crystal	system	theory	remark	result
amorphous Ta2O5 with 4.7 OH per nm², carrying the product of O-H* + RuCp2 → O-Ru(C5H5)* + CpH	reaction Ru(C5H5)* + H2 → RuH(C5H5)* + H* (with that H on an atom that held the fragment), 1.27 nm² cell	r²SCAN+rVV10	one patch of a glass that a learned potential made; the slab has a lower form	dTS(H–O) of the bond formed in the reaction 1.15 angstrom; dTS(Ru–H) of the bond formed in the reaction 1.71 angstrom; H-H distance at the transition state, for a bond that the reaction breaks 1.18 angstrom; lower bound on the saddle-point imaginary frequency 811 cm⁻¹; zero-point energy of the transition state less that of the separated reactants 0.09 eV
amorphous HfO2 with 6.7 OH/nm²	reaction C8H11O3Si* + H2O → C8H12O3Si + OH* at a full inhibitor layer of trimethoxy(phenyl)silane (bound by SiPh(OMe)3 + H* → SiC8H11O2* + CH4O; 2.5 per nm²), surface cell area 1.19 nm²	r²SCAN+rVV10	an unconfirmed saddle; one patch of a glass that a learned potential made	dTS(H–O) of the bond formed in the reaction 1.13 angstrom; dTS(O–Hf) of the bond formed in the reaction 2.17 angstrom; dTS(O–H) of the bond cleaved in the reaction 1.25 angstrom; O-Hf interatomic distance at the TS geometry (shorter of two bonds broken in the reaction) 2.48 angstrom; oxygen–hafnium distance in the transition state for the longer of the two such bonds broken in the reaction 2.80 angstrom; lower bound on the saddle-point imaginary frequency 65 cm⁻¹